Computed values

Calculations on a neutral Si vacancy in beta-Si3N4 (28-atom supercell) with TPSS yield a total magnetization of the cell of 4 μB and a largest local spin magnetic moment μ_spin of 0.677 μB.

Calculations on a neutral In vacancy in Sc2InN3 [I4/mmm] (30-atom cell) with AM05 (remark: doubtful) yield a total magnetization of the cell of 0.404 μB and a largest local spin magnetic moment μ_spin of 0.034 μB.

With PBEsol, we obtain for Pb on the In site in ordered In0.5Al1.5O3 [R3, rhombohedral] (1/4 substitution) a total magnetization of the cell of 0.924 μB and a largest local spin magnetic moment μ_spin of 0.239 μB.

Calculations on a neutral P vacancy (next to 1 Al and 3 Ga) in ordered Ga0.5Al0.5P [R3m, rhombohedral] (32-atom supercell) with r2SCAN (remark: doubtful: the moment doesn't fit the electron count, so bands are partly filled on this k-mesh) yield a total magnetization of the cell of 0.557 μB and a largest local spin magnetic moment μ_spin of 0.055 μB.

Calculations on neutral interstitial Ti in ordered PbZr0.5Ti0.5O3 [Pm, monoclinic] (30-atom supercell) with PBEsol (remark: doubtful: the moment doesn't fit the electron count, so bands are partly filled on this k-mesh) yield a total magnetization of the cell of 1.5 μB and a largest local spin magnetic moment μ_spin of 0.446 μB.

With PBEsol, we obtain for a neutral N vacancy (site 4 of 8) in ordered Sn0.5Ge1.5SiN4 [Pm, monoclinic] (28-atom supercell) (remark: doubtful) a total magnetization of the cell of 0.332 μB and a largest local spin magnetic moment μ_spin of 0.018 μB.

With PBE0, we obtain for Sn on the Ga site in ordered In0.5Ga0.5Se0.5Te0.5 [P-6m2, hexagonal] (-0.5% biaxial strain in the (0001) plane (indexed on the ordered cell), 1 in 8) (remark: doubtful) a total magnetization of the cell of 0.000 μB and a largest local spin magnetic moment μ_spin of 0.000 μB.

With PBEsol, we obtain for a neutral Ge vacancy in ordered Sn0.5Ge0.5O2 [P-421m, tetragonal] (24-atom supercell) a total magnetization of the cell of 3.965 μB and a largest local spin magnetic moment μ_spin of 0.542 μB.

With PBE, we obtain for a neutral Zn vacancy in ZnTe [F-43m] (32-atom cell) (remark: doubtful: the moment doesn't fit the electron count, so bands are partly filled on this k-mesh) a total magnetization of the cell of 0.876 μB and a largest local spin magnetic moment μ_spin of 0.050 μB.

Calculations on a neutral Na vacancy in CrNaSe2 [R-3m, rhombohedral] (28-atom supercell) with LDA yield a total magnetization of the cell of 20 μB and a largest local spin magnetic moment μ_spin of 3.273 μB.

With PBEsol, we obtain for N on the O site in ferroelectric TaLiO3 (16.7% N-doped) a total magnetization of the cell of 1 μB and a largest local spin magnetic moment μ_spin of 0.508 μB.

Calculations on Al substituting for Ge in GeSiN2O [Cc] (16.7% Al) with LDA yield a total magnetization of the cell of 0.964 μB and a largest local spin magnetic moment μ_spin of 0.122 μB.

With PBE, we obtain for a neutral H vacancy in goethite (HFeO2) [Pnma, orthorhombic] (32-atom supercell) a total magnetization of the cell of 1.001 μB and a largest local spin magnetic moment μ_spin of 3.644 μB.

With PBEsol, we obtain for vanadium on the Ti site (site 1 of 3) in TiSiC2 [P3m1, trigonal] (1/9 substitution) a total magnetization of the cell of 1 μB and a largest local spin magnetic moment μ_spin of 0.112 μB.

Calculations on Ga on the Ni site in Ni3ZnO4 [R-3m, rhombohedral] (1/12 substitution) with r2SCAN (remark: doubtful: the moment doesn't fit the electron count, so bands are partly filled on this k-mesh) yield a total magnetization of the cell of 1.46 μB and a largest local spin magnetic moment μ_spin of 1.560 μB.

Calculations on a neutral Na vacancy in O3-type CrNaS2 (28-atom supercell) with r²SCAN+rVV10 yield a total magnetization of the cell of 20 μB and a largest local spin magnetic moment μ_spin of 2.790 μB.